DFT results

Ba4Sr12LaAsS16 (#87), neutral S vacancy (V_S), S-rich limit by r²SCAN+rVV10 -> formation energy 5.31 eV
Ta3Ru8Al5 (#139), neutral Ta vacancy (V_Ta), Ta-rich limit by r2SCAN meta-GGA -> formation energy 5.44 eV
Y4As2Te3 (#164), neutral Te vacancy (V_Te), Te-rich limit by r²SCAN+rVV10 -> formation energy 2.24 eV
ZrNiBi (F-43m), neutral Zr vacancy, Zr-rich by r2SCAN meta-GGA -> formation energy -1.08 eV
aluminum monotelluride (#12), neutral Al vacancy (V_Al), Al-rich limit by r²SCAN+rVV10 -> formation energy 1.18 eV
GeAs2O7 (#2), neutral O vacancy (V_O), O-rich limit by r2SCAN meta-GGA -> formation energy 2.03 eV
Pd2S3 (#59), neutral S vacancy (V_S), S-rich limit by r²SCAN+rVV10 -> formation energy 1.74 eV
Sm2CoHfO6 (#14), neutral O vacancy (V_O), O-rich limit by r²SCAN+U+rVV10 -> formation energy 6.65 eV